the reaction Rh(acac)(cod)* → Rh(acac)* + cod* on Rh(111) precovered with 11.4 Al per nm² (1.57 nm² cell, acac: acetylacetonate, cod: 1,5-cyclooctadiene) was studied in harmonic transition-state theory on r2SCAN+rVV10//rev-vdW-DF2 (remark: the same calculation in rev-vdW-DF2 missed its lab check on clean surfaces' barriers; a bond is so stretched that an adsorbate may be little more than its pieces; the layer has a lower arrangement that the search missed; the barrier may be far too high, as the path may not begin at the reactant's lowest pose; the saddle has no imaginary mode on a rigid slab; the surface itself rearranges; the search may have missed a lower arrangement of the layer; the slab's lower magnetic state isn't used; may be too fast, as any rise to the separated fragments isn't counted), where its base-10 logarithm of the forward reaction rate constant in s⁻¹ at 200 °C equals 0.7, its base-10 logarithm of the forward reaction rate constant in s⁻¹ at 300 °C equals 3.0 and its base-10 logarithm of the forward reaction rate constant in s⁻¹ at 400 °C equals 4.7.
A C atom (in C5H2F6O2; bonded to 3 F and C; one of 2 alike) of reacted hexafluoroacetylacetone (enol) (inserted into a surface Ge-Si bond) on dimer-reconstructed Si<sub>0.5</sub>Ge<sub>0.5</sub>(100) bearing OH on Si and H on Ge in all dimers, in an alternating left-right pattern along the row (coverage 0.82 per nm²) was studied in r2SCAN+rVV10 (remark: one random arrangement of the alloy; other products may be lower), where its smallest bonded C–F distance equals 1.34 Å, its longest C-F bond distance equals 1.35 Å, its bond distance R(C–C) equals 1.51 Å and its height h above the top non-H atom of the adsorbate-free slab equals 2.5 Å.
the reaction Cu(C2H5)* → Cu(C2H4)* + H* on Al/Cu-terminated θ-CuAl2(101) was studied in RPBE//rev-vdW-DF2 (remark: this method puts whole depositions too far uphill), where its reaction energy at infinite separation of the adsorbed species equals 0.33 eV.
Within TASK on r2SCAN geometries, Zn2SnO4 (P4122) with Ge on 3.12% of the Zn sites (7.7×10²⁰ cm⁻³) (periodic array of neutral dopants, site beside 6 O, at the undoped r2SCAN lattice, site symmetry 2, no spin-orbit coupling) (remark: the same calculation in HSE06 missed its lab check; another form is close in energy, and other methods may prefer it) is found to have a ΔE<sub>BM</sub> (pristine host, rigid-band model, equal electron density) of 1.284 eV, an optical effective mass of the undoped host in the rigid-band approximation at the same electron concentration of 0.487 m_e and an unscreened free-carrier plasma energy from rigid filling of the undoped host's conduction bands to the same electron concentration of 2.09 eV.